Computed values

Q: What does HISS give for vacant Ga site near the interface of pseudomorphic Al₀.₅Ga₀.₅N on GaN(0001) (depth 3.6 Å in GaN, interface 1 = Ga-polar (0001) GaN meeting Al₀.₅Ga₀.₅N, 4 N nearest neighbours) (remark: one site in one model; the same calculation in HSE06 missed its lab check)?
A: The 0/-1 CTL relative to the GaN VBM is 1.81 eV, the -1/-2 CTL relative to the GaN VBM is 2.27 eV and the -2/-3 CTL relative to the GaN VBM is 2.70 eV.

Task: estimate the TASK result for an N dangling bond (backed by three Ga) with added F near the interface of Al2O3 on GaN(0001) (1.2 Å into the GaN from interface 2, the N face, (000-1), of GaN against Al2O3) (remark: one site in one model; a lower structure may be missing; the passivant doesn't stay bonded at the defect; the defect moves or rebonds away from this site; its depth differs with its charge; the same calculation in HSE06 missed its lab check).
Answer: 0/-1 CTL relative to the GaN VBM 0.11 eV and -1/-2 CTL relative to the GaN VBM 1.13 eV

Task: estimate the TASK result for an N vacancy with added H near the interface of SiO2 on the polar faces of GaN (5.9 Å into the GaN from interface 2, the N face, (000-1), of GaN against SiO2) (remark: one site in one model; a metastable level in HSE06; the passivant doesn't stay bonded at the defect; the same calculation in HSE06 missed its lab check).
Answer: +2/+1 CTL relative to the GaN VBM 2.10 eV

Q: What does r2SCAN give for an N dangling bond (backed by three Ga) with Se in place of the N near the interface of Si3N4 on the polar faces of GaN (1.1 Å into the GaN from interface 2, the N face, (000-1), of GaN against Si3N4) (remark: one site in one model; a metastable level in HSE06; the defect moves or rebonds away from this site; the carrier is trapped on other atoms nearby; its depth differs with its charge; the same calculation in HSE06 missed its lab check)?
A: The +2/+1 CTL relative to the GaN VBM is 0.87 eV.

Task: estimate the HISS result for vacant Ga site near the interface of pseudomorphic Al₀.₂₅Ga₀.₇₅N on GaN(0001) (4.2-Å depth in GaN relative to interface 2, (000-1) (N-polar) GaN face adjoining Al₀.₂₅Ga₀.₇₅N, bonded to 4 N atoms) (remark: one site in one model; a metastable level in HSE06; the defect moves or rebonds away from this site; includes a wider rearrangement of the stack; the same calculation in HSE06 missed its lab check).
Answer: +3/+2 CTL relative to the GaN VBM 1.54 eV

Q: What does HSE06 give for an O vacancy with 2 N in place of 2 O beside it near the interface of Al2SiO5 on GaN(0001) (0.8 Å deep in a-Al₂SiO₅ on Ga-face GaN (0001), interface 1) (remark: one site in one model; involves a charge at which two N have bonded as N2 or its anion; the defect moves or rebonds away from this site; includes a wider rearrangement of the stack; an unsure charge correction; its depth differs with its charge; this method missed its lab check)?
A: The +3/0 CTL relative to the GaN VBM is 1.69 eV.

Task: estimate the HISS result for a vacancy on the Ga site near the interface of HfO₂ and GaN (0001) (depth 6.1 Å in GaN, interface 1 = Ga-polar (0001) GaN meeting HfO₂, 4 N nearest neighbours) (remark: one site in one model; a metastable level in HSE06; the defect moves or rebonds away from this site; the same calculation in HSE06 missed its lab check).
Answer: +3/+2 CTL relative to the GaN VBM 1.44 eV